Simulation summary

compound & space group & system & functional & remark & result \\
\hline
amorphous Ga-Zn oxide (Ga:Zn = 2:1) & - & O atom (bonded to 2 Ga and 2 Zn at 1.88 to 2.37 Å), defect-free, quenched sample 5 & LAK on r2SCAN geometries & such values missed their lab check; a learned potential made the glass & ¹⁷O quadrupole coupling C_Q (eQV_zz/h) 5.57 MHz \\
reaction of TaF$_5$ with HBr to form TaBrF$_4$ and HF in the gas phase & - & - & r2SCAN-D4//ωB97X-D3(BJ) & the same calculation in ωB97M-V missed its lab check on transition metals' reaction enthalpies & ΔH$_r$(T = 298 K) 37.3 kJ/mol \\
alpha-Al2O3 & R-3c & S on O's site, in its lowest form at each charge & HSE06 hybrid DFT & not checked against measurements & formation energy relative to the unstrained crystal at -1.5% hydrostatic volume strain, defect charge 0 335 meV; formation energy relative to the unstrained crystal at +1.5% hydrostatic volume strain, defect charge 0 -327 meV; formation enthalpy change of the defect in charge state 0 with -2% equibiaxial strain in the (001) plane 711 meV; formation enthalpy change of the defect in charge state 0 with +2% equibiaxial strain in the (001) plane -683 meV; formation enthalpy change of the defect in charge state 0 with uniaxial loading along [100] to -1% strain, preferred orientation 120 meV; formation enthalpy change of the defect in charge state 0 with uniaxial loading along [100] to +1% strain, preferred orientation -122 meV \\
amorphous oxide with a metal composition of In:Ga:Zn = 5:1:6 & - & O atom (bonded to 1 In, 1 Ga and 2 Zn; 3.44 Å from the defect) at interstitial H (charge +1; as a hydroxyl; nearest metals In at 2.6 Å, Zn at 2.7 Å, In at 2.8 Å, In at 2.8 Å and Ga at 2.9 Å) & r2SCAN meta-GGA & not checked against measurements; a learned potential made the glass; without the cell's charged background, about 0.2 eV higher per unit of positive charge; with the core hole its sign may differ & O 1s binding energy shift in the initial-state approximation, relative to the O mean in the pristine film 0.53 eV; initial-state ΔBE(O 1s) vs. the same atom without the defect 0.38 eV \\
amorphous oxide with a metal composition of In:Ga:Zn = 1:4:1 & - & Ga atom (bonded to 4 O; 3.97 Å from the defect) at an O vacancy (charge +2; the missing O was bonded to 2 Ga and 1 Zn; nearest metals Zn at 2.0 Å, Ga at 2.4 Å, Ga at 3.0 Å, Zn at 3.5 Å and In at 3.6 Å) & r2SCAN meta-GGA & not checked against measurements; a learned potential made the glass; without the cell's charged background, about 0.2 eV higher per unit of positive charge; with the core hole its sign may differ & Ga 1s binding energy shift in the initial-state approximation, relative to the Ga mean in the pristine film 0.37 eV; initial-state ΔBE(Ga 1s) vs. the same atom without the defect 0.05 eV \\
non-crystalline InGaZnO$_4$ with 6.9 surface OH per nm² & - & reaction O-H* + O-SiHCl2* → (O)2SiHCl* + HCl (later ligand exchange; following O-H* + SiHCl3 → O-SiHCl2* + HCl; the grafted Si is bonded to one O of the surface), 1.16 nm² surface cell & transition-state theory on r2SCAN+rVV10 & this method missed its lab check on barriers; may be largely strain; one patch of a glass that a learned potential made & log10 of the rate coefficient for crossing the barrier, in s⁻¹, at 100 °C 3.8; log10 of the rate coefficient for crossing the barrier, in s⁻¹, at 200 °C 5.5; log10 of the rate coefficient for crossing the barrier, in s⁻¹, at 300 °C 6.5; log10 of the rate coefficient for crossing the barrier, in s⁻¹, at 400 °C 7.3 \\
hafnium(III) nitride (HfN) & #225 & osmium diffusing by the vacancy mechanism, Hf-substitutional, in a pair with V_Hf, rich limits at Δμ$_i$ = 0 or zero vacancy formation energy, whichever is reached first, without other compounds & r2SCAN meta-GGA & this method missed its lab check; diffusion in real samples may be far faster & Q with thermal equilibrium vacancies (Hf-rich limit) 3.49 eV; Q with thermal equilibrium vacancies (N-rich limit) 2.60 eV \\
initially bare Si(111)-(2×2) adatom–rest-atom surface after adsorption of 5.9 HBr per nm² & - & removal of one surface atom as SiBr4(g), 1.53 nm² surface cell & r2SCAN+rVV10 & not checked against measurements; a rebuilt layer, which a real surface needn't reach; an upper bound & energy required for removal at the least strongly held site found, any ligands being taken from the surface 2.97 eV \\
clean TiN(100) & - & Si atom (in SiH3; bonded to 3 H, and to 2 Ti of the surface) of the adsorbed product of the step SiH4 → SiH3* + H*, θ = 0.86 nm⁻² & RPBE ΔSCF on r2SCAN+rVV10 geometries & its lab check passed, but had no case like this; the program warned about the relaxation's electronic state; the product may have lower forms & Si 2p3/2 core-level binding energy relative to E$_F$ (calibrated against one experimental peak) 99.70 eV \\
lone Ge ad-atom directly on NiAl(110), with no layer in between & - & - & transition-state theory on RPBE with r2SCAN+rVV10's prefactor & the same calculation in r2SCAN+rVV10 missed its lab check on barriers & rate constant k$_{hop}$(25 °C) per path, second easiest direction 4800 s⁻¹; rate constant k$_{hop}$(100 °C) per path, second easiest direction 260000 s⁻¹; rate constant k$_{hop}$(250 °C) per path, second easiest direction 2.4e+07 s⁻¹; rate constant k$_{hop}$(400 °C) per path, second easiest direction 3e+08 s⁻¹ \\
clean Ru(0001) & - & surface Ru atom (bonded to 9 Ru, and to Mo of the adsorbate; 0.1 Å below the adsorbate-free surface's top heavy atom) beside intact adsorbed Mo(NtBu)2(NMe2)2, θ = 0.63 nm⁻² & r2SCAN+rVV10 & partly dissociated, with a bond stretched by over 18% & Ru-Ru bond length (min) 2.55 Å; longest Ru–Ru bond length 2.82 Å; surface–adsorbate Ru–Mo bond length 2.32 Å \\
Mo(110) bearing 0.5 ML O at threefold hollow sites in a (2×1) arrangement & - & band of the S-H stretch of SH bonded to three Mo (one mode per cell) at the reacting site after the step H2S → SH* + H* (H2S dissociates at a bond to H), cell area 1.1 nm² & r2SCAN+rVV10 & such values missed their lab check in r2SCAN+rVV10; the product may have lower forms & band position (harmonic approximation) 2497 cm^-1; anharmonic wavenumber ν̃_anh (Morse approximation) 2377 cm^-1; harmonic band position after H → D exchange 1792 cm^-1 \\
H interstitial in the interfacial region of Al$_2$O$_3$ on As-terminated (001) GaAs & - & 3.5 Å into the amorphous Al2O3 from interface 2, the lower As-terminated (001) face of GaAs against Al2O3, bonded to 1 O at charge +1, bonded to 1 Al at charge -1 & HISS & one site in one model; one charge is only metastable; the same calculation in HSE06 missed its lab check & thermodynamic charge transition level ε(+1/-1) referenced to the GaAs valence band maximum -0.10 eV \\
(0001) surface of GaN with three quarters of the topmost gallium atoms capped by OH and the remainder by H$_2$O & - & etch step *Ga + *OH + HBr(g) → *Ga-Br + H2O(g) (HBr turning OH into H2O), 1.05 nm² surface cell & r2SCAN+rVV10 & other bonds change too; the polar slab has an unscreened field; the surface is metastable, as it has a lower form & Ga-Br distance of the target bond in the product 4.01 Å \\
ZnO (P63mc) with Lu on 1.39% of the Zn sites (5.9×10²⁰ cm⁻³) & - & periodic array of neutral dopants, at the undoped r2SCAN lattice & r2SCAN meta-GGA & not checked against measurements & change in Fermi level penetration into the conduction band caused by the spin–orbit interaction (undoped host, rigid-band model, matched electron concentration) 0.000 eV \\
CdTe (F-43m) at a substitutional I doping level of 4.5×10²⁰ cm⁻³ (Te-site dopant fraction x = 3.12%) & - & non-SOC calculation, ordered array of charge-neutral dopants, undoped r2SCAN+rVV10 cell parameters & LAK on r2SCAN geometries & the same calculation in HSE06 missed its lab check; the sampled k-points may miss some valleys & increase in the optical gap ΔE$_g$,opt (undoped host, equal electron density in jellium) 1.075 eV; optical mass of the pristine host at the same free-electron density with compensating jellium 0.356 m0; Drude plasma frequency of the pristine host with the same electron concentration and a uniform compensating background 1.32 eV \\